DFT results

The band of the bend of OH bonded to two Hf (the lower in wavenumber of 2 such; 2 modes per cell) at the reacting site before the step O-H* + SiMe3(NMe2) → O-SiMe3* + HNMe2 on hydroxylated m-HfO₂(1̄11) with 2.3 terminal and 2.3 bridging OH groups per nm² (cell covering 1.3 square nanometres) was studied in rev-vdW-DF2 (remark: such values missed their lab check in r2SCAN+rVV10), where its harmonic freq. (intensity-weighted avg.) equals 939 1/cm.
Within r2SCAN, Sn-doped β-Ga₂O₃ (C2/m, 2.5% of Ga sites substituted, 9.5×10²⁰ cm⁻³) (ordered array of neutral impurities, 6 nearest-neighbor O, pure host's r2SCAN lattice, spin-orbit coupling neglected) (remark: not checked against measurements) is found to have a root-mean-square matrix element for electron scattering by dopants, multiplied by the cell volume, at wavevector transfer 0.67 Å⁻¹ and 1.19 eV from the band edge of 81 eV Å³.
Zr migration by the interstitial mechanism in α-quartz SiO2 (P3221) (path: the lowest for long-range travel along one line, charge +2) was studied in HSE06 (remark: the supercell may bias an open shell's anisotropy; not checked against measurements), where its strain derivative of the migration barrier for biaxial strain in the (001) plane (tensile positive) equals -48 meV/%, its min. dE_m/dε over orientations (uniaxial stress ∥ [100], tensile ε > 0) equals -46 meV/% and its maximum strain derivative of the migration barrier over orientations, uniaxial stress along [100] (tensile strain positive) equals 5 meV/%.
A Mo atom (in Cl2HMoO2; bonded to 2 O, H and 2 Cl) of reacted MoO2Cl2 (turned into Cl2HMoO2 (with H from the slab, on Si)) on (110) face of silicon whose topmost atoms each carry a single hydrogen atom (adsorbed at an areal density of 0.80/nm²) was studied in r2SCAN ΔSCF on r2SCAN+rVV10 geometries (remark: not checked against measurements; other products may be lower; less sure, as electrons probably drifted into a level that the hole pulls down; less sure for a transition metal in a compound), where its chemical shift of the molybdenum 3d5/2 binding energy relative to Mo with 2 O and 2 Cl neighbours in MoO₂Cl₂ vapour equals -3.95 eV and its Mo 3d5/2 final-state shift with respect to Mo bonded to 2 O and 2 Cl in the free MoO₂Cl₂ molecule equals -3.31 eV.
Within RPBE-D3//r2SCAN+rVV10, Hf(OMe)4 adsorbed on β-Si3N4(0001) with 6.0 NH2 and 6.0 NH per nm² (coverage 0.67 per nm², intact) (remark: not checked against measurements; counts from the monomer, though the vapour can be largely dimers) is found to have an adsorption energy, negative when adsorption is favourable of -1.18 eV.
A missing Al atom (VAl) in AuAl (P2₁/m) (Al site at Wyckoff position 2e, nearest neighbor is Au at 2.61 Å, cell angle β = 92°) was studied in RPBE + defect scattering theory (remark: not checked against measurements), where its direction-averaged residual resistivity per atomic percent in the dilute limit equals 12.2 μΩ cm per at.%.
Nb4AlC3 (P63/mmc) (r2SCAN structure) was studied in LAK + Boltzmann transport with a constant mean free path (remark: the same calculation in r2SCAN missed its lab check; so anisotropic that a polycrystal's value can lie far from the mean), where its Hall carrier density at 295 K from the absolute value of the average Hall coefficient equals 0.688 ×10²² cm⁻³ and its 295 K Hall mobility per nm of MFP equals 4.12 cm²/(V s).
An H atom (neighbours In at 1.81 Å (which has 5 O), In at 2.07 Å (5 O); nearest O at 2.52 and 2.62 Å) at interstitial H (charge -1; as H on metal; nearest metals In at 1.8 Å, In at 2.1 Å, In at 3.1 Å, In at 3.5 Å and In at 3.7 Å) in amorphous In-Ga-O with In:Ga = 3:1 was studied in HSE06 on r2SCAN geometries (remark: such values missed their lab check, which had only other elements; a learned potential made the glass; usually not the lowest form at this charge), where its ²H QCC (C_Q) equals 0.054 MHz and its asymmetry parameter η of the electric field gradient tensor equals 0.21.
the dissociation of adsorbed CH₃C(CH)C(CH₂)(CH₃)O into adsorbed CH₃C(C)C(CH₂)(CH₃)O and H on Ru(0001) was studied in harmonic transition-state theory on rev-vdW-DF2 (remark: this method missed its lab check on barriers), where its 200 °C forward rate constant, log10(k/s⁻¹) equals 12.9, its 300 °C forward rate constant, log10(k/s⁻¹) equals 13.0, its 400 °C forward rate constant, log10(k/s⁻¹) equals 13.1 and its base-10 logarithm of the per-site reverse rate constant in s⁻¹ at 300 °C and unit coverages equals 7.5.
Interstitial H in MoP (P-6m2) (most stable site, H next to 3 Mo, H taken from H2 gas) was studied in r2SCAN+rVV10 on rescaled r2SCAN geometries (remark: not checked against measurements), where its E_sol (no ZPE) equals 0.47 eV and its solution energy including r2SCAN zero-point energy equals 0.54 eV.
The complex formed by Si-site Mg and a missing C atom (MgSi–VC) in 4H-SiC (4H polytype, charge -1, spin 1/2, on the hexagonal site of C and the quasi-cubic site of Si, about Cs symmetry, nucleus: Si with 3 C at 1.87 to 1.91 Å, 3.2 Å from the atom with the most spin, mean of 2 alike) was studied in DD-PBE0 on HSE06 geometries (remark: the isotropic part lacks core polarization), where its isotropic hyperfine interaction with the ²⁹Si nucleus equals -63.1 MHz and its anisotropic HF interaction constant b for ²⁹Si (defined by A∥ = a + 2b) equals -9.43 MHz.
MeOH adsorbed on bare α-Al2O3(0001) (molecular adsorbate, areal density 0.73 nm⁻²) was studied in HSE06-D3//r2SCAN+rVV10, where its adsorption energy, negative when adsorption is favourable equals -1.60 eV.
Al (Fm-3m) was studied in r2SCAN, where its bulk electronic density of states at EF equals 0.375 states/(eV atom).
Within HISS, the complex formed by Ga-site Cd and a missing N atom (CdGa–VN) in wurtzite GaN (P6₃mc) (net magnetization 1 μB (q = +1), 0 μB (q = 0)) (remark: one charge is never the lowest (negative U); such values missed their lab check) is found to have a photon energy of vertical emission on electron capture at charge +1, if radiative of 2.07 eV, a vertical excitation energy from the defect level to the CBM, initial charge state 0 of 3.87 eV, an Eem for hole capture at q = 0 (vertical, if radiative) of 0.19 eV and a Franck-Condon photoionization energy for hole release from charge +1 of 1.99 eV.
Within B3LYP-D4/C-PCM, the first transition state in the aqueous cleavage of the Ge-Si bond of GeH(SiH3)(OH)-SiH3 (a cluster model of SiGe) by HF (3 further explicit waters, etchant at 1 mol/L, associative path; at this point: Ge-F forms and 4 H transfers) is found to have a Ge-Si bond distance (bond to the leaving group) of 2.387 Å, an imag. freq. (abs. value) of 488 1/cm, a Ge···F distance for the bond being formed of 2.241 Å and a ∠(forming bond, bond to LG) of 85 deg.
Within r2SCAN, B at the Cu/TiN coincidence phase boundary with (111) planes facing each other and N-terminated TiN (ground-state solute site, one solute per 0.66 nm² of interface, lattice-matched at 4:3 surface cells with a 30° twist, TiN strained by -2.4% and -2.4%) (remark: an idealized interface, with no sites tried inside the TiN) is found to have a nearest N neighbor distance of the B solute of 1.50 Å, a Bader charge of the B solute of 2.05 e and a volume of the Voronoi polyhedron around the B solute of 7.9 Å3.
Within scalar-relativistic Hartree-Fock, a single gas-phase pair of neutral K and Bi atoms (lowest state found, E(AB) − E(A) − E(B)) (remark: not checked against measurements) is found to have a potential energy of interaction with the atoms 0.7 Å apart of 759.4 eV, a potential energy of interaction with the atoms 0.8 Å apart of 470.9 eV, a potential energy of interaction with the atoms 0.9 Å apart of 306.2 eV and a potential energy of interaction with the atoms 1 Å apart of 205.8 eV.
An O atom (bonded to 2 In, 1 Ga and 1 Zn; to 1 In, 1 Ga and 1 Zn without the defect; 2.60 Å from the defect) at an O vacancy holding two H (charge +2; as one H on metal and a hydroxyl; the missing O was bonded to 3 In and 1 Zn; nearest metals In at 2.0 Å, In at 2.3 Å, In at 2.4 Å, Zn at 2.4 Å and Zn at 3.0 Å) in amorphous InGaZnO4 was studied in r2SCAN (remark: not checked against measurements; a learned potential made the glass; without the cell's charged background, about 0.2 eV higher per unit of positive charge; with the core hole its sign may differ), where its initial-state contribution to the O 1s binding energy shift from the average over O atoms in the defect-free film equals 0.64 eV and its O 1s binding energy shift in the initial-state approximation, relative to the same atom without the defect equals 0.59 eV.
a regular Ge-Ge bond near the interface of nitrided GeO2 on Ge(001) (1.1 Å into the Ge from interface 2, total charge 0, reaction: among the atoms of Ge-Ge + H2O, a step that breaks Ge-Ge and O-H and forms Ge-H and Ge-H) was studied in HSE06 + transition-state theory with a kT/h prefactor (remark: one path at one site in one model; a more direct path may be much lower; not checked against measurements), where its order of magnitude, log10(k/s⁻¹), of the forward rate with zero-point vibrational energy correction at 125 °C equals -13.2, its order of magnitude, log10(k/s⁻¹), of the forward rate with zero-point vibrational energy correction at 400 °C equals -2.3, its log10(k_rev/s⁻¹) with zero-point energy correction at 125 °C equals -1.5 and its log10(k_rev/s⁻¹) with zero-point energy correction at 400 °C equals 4.6.
Interstitial Ti (Tiᵢ) in zinc-blende InP (dopant-favourable growth limit, μ_Ti − μ_Ti(elemental) = -1.98 eV) was studied in r2SCAN+rVV10 with HSE06 band edges (remark: a lower state may be missing; an unsure finite-size correction; not checked against measurements), where its formation energy E_f of the defect with charge +3 for a Fermi level at the top of the valence band equals 1.01 eV.
In-N bond breaking by HCl(aq) in InN modeled as an InCl₂(H₂O)-NH₂ cluster (pathway with the new ligand coordinating to the metal first, 3 additional explicit waters, preformed etchant complex at 1 mol/L) was studied in PBE0-D3(BJ)/SMD//B3LYP-D4 (remark: this method missed its lab check; the metal has fewer neighbors than in many solids, so may react far more easily than its film; the metal may hold too few waters; ωB97M-V's barriers on metals are below measured ones), where its overall free-energy barrier ΔG‡ (25 °C, largest climb from the reactants or any earlier minimum) equals 47.7 kJ/mol and its base-10 logarithm of the per-bond Eyring rate in s⁻¹ at 25 °C and a pre-associated etchant concentration of 1 mol L⁻¹ equals 4.4.
interstitial Ru in a-SiCN:H with 39 at.% H (0 charge state, average over supercells) was studied in PBEsol on r2SCAN geometries (remark: not checked against measurements; the glass is a bond-switching model; an electronic state is unsure; a saddle is unconfirmed; a lower path may be missing), where its diffusion barrier for 10 Å of travel starting at the global-minimum site equals 3.60 eV.
Within RPBE on rescaled r2SCAN geometries, a freestanding nanowire (growth direction [0001], diameter 0.96 nm) of Pd₂Si (P6̄2m) (18-atom Pd₁₂Si₆ repeat unit) (remark: not checked against measurements) is found to have an excess energy with respect to bulk at 0 K of 0.523 eV atom⁻¹ and an energy relative to bulk, normalised to the nominal surface area (T = 0 K) of 1.39 J/m².
Within rev-vdW-DF2, substitutional Ta at the Mo site 2.4 Å below the Si-terminated (101̄1) surface of hexagonal MoSi₂ is found to have a Δz of Ta from the topmost clean-surface atoms (positive outward) of -2.31 Å, a Ta displacement from the ideal lattice site of 0.06 Å, a Ta–Si nearest-neighbour distance of 2.54 Å, a net charge on tantalum (Bader partitioning) of 0.81 e and a greatest distance moved by a host atom of 0.10 Å.
Within rev-vdW-DF2, a single In atom adsorbed on a suspended 2H-MoS₂ monolayer is found to have a q at EF = E_VBM + Eg/2 of 1 e.
cubic rocksalt (B1) AlN with calcium and vanadium substituting 25% and 12.5% of the cations, respectively (fully relaxed, single Al₃₀Ca₁₂V₆N₄₈ SQS) was studied in PBEsol (remark: not checked against measurements), where its unit-cell edge length a equals 4.332 Å.
the gas-phase reaction YCp3(thf) → YCp3 + THF (thf: tetrahydrofuran) was studied in ωB97M-V//PBE0-D3(BJ) (remark: not checked against measurements), where its BDE_298 equals 69.5 kJ/mol, its reaction Gibbs free energy at 298 K and 1 bar equals 19 kJ/mol, its reaction Gibbs free energy at 500 K and 1 bar equals -16 kJ/mol and its reaction Gibbs free energy at 700 K and 1 bar equals -50 kJ/mol.
WCl5 adsorbed on a full inhibitor layer of butanethiol (bound by BuSH → C4H9* + S* + ½ H2; 2.7 per nm²), less one molecule per cell, on W(110) (clean surface) (cell footprint 1.48 nm²) was studied in r2SCAN+rVV10 (remark: not checked against measurements), where its adsorption energy for molecular (undissociated) adsorption, negative if favourable equals -4.96 eV.
S substituting for Si at the coincidence interface of B20 CoSi(001) with Ru(0001) (one solute atom per 0.96 nm², matched at 5:15 surface cells, rotated by 11.6°, Ru strained by 2.5% and -1.4%) was studied in RPBE (remark: not checked against measurements; an idealized interface, with no sites tried inside the Ru; the interface was relaxed in a higher electronic state), where its segregation energy at the most stable site, relative to a substitutional site in bulk CoSi (negative = favorable segregation) equals -1.06 eV.
Within ωB97X-D3(BJ), gaseous Ni(CO)(N2)⁻ (doublet, anion of: carbonyl(dinitrogen)nickel) is found to have a ZPE of 0.404 eV, a lowest harmonic vibrational frequency of 71 1/cm and a highest harmonic frequency of 2008 1/cm.
the gas-phase dissociative electron attachment e⁻ + In(hfac) → In + hfac⁻ (hfac: hexafluoroacetylacetonato) was studied in ωB97M-V//ωB97X-D3(BJ) (remark: not checked against measurements), where its 0 K thermochemical limit for the reaction equals 0.23 eV.
A surface Cu atom (bonded to 9 Cu, and to O of the adsorbate; 0.1 Å above the adsorbate-free surface's top heavy atom) beside intact adsorbed EtCOOH on bare Cu(111) slab (adsorbed at an areal density of 1.14/nm²) was studied in r2SCAN on r2SCAN+rVV10 geometries, where its Cu Bader charge (ground state) equals 0.18 e and its Q_Bader of Cu (final state, incl. core-hole charge) equals 0.68 e.